First-principles data

HP-Bi2O3 (10-10) surface, outermost layer O, subsurface O and BiO | r2SCAN meta-GGA | calculated E_g(surface) 2.11 eV
Ca3Mn2O6 (103) surface (I4/mmm, no. 139), outermost layer Ca, subsurface 2 O | r2SCAN+U | calculated E_g(surface) 0.85 eV
Cs2B12H12 (Fm-3), (110) surface, ending in H over 2 H, B and B2H2 | r2SCAN meta-GGA | calculated E_g(surface) 5.53 eV
CdHgSSe (11-20) surface (R3m, no. 160), outermost layer CdHgSSe, subsurface CdHgSSe | r2SCAN+rVV10 | calculated E_g(surface) 0.17 eV